First-principles data

bare (110)-oriented molybdenum surface, surface Mo atom (bonded to 10 Mo, and to O and Mo of the adsorbate; level with the adsorbate-free surface's top heavy atom; one of 2 alike) beside reacted MoO2Cl2 (split into ClMo (on Mo), 2 × O (on Mo) and Cl (on Mo)), surface coverage 0.89 nm⁻²
functional: RPBE ΔSCF on r2SCAN+rVV10 geometries
remark: its lab check passed, but had no case like this; other products may be lower
core-level Mo 3d5/2 binding energy (from the Fermi level, calibrated to one measured line): 227.65 eV
core-level Mo 3d5/2 binding-energy shift (relative to the substrate's own line): -0.25 eV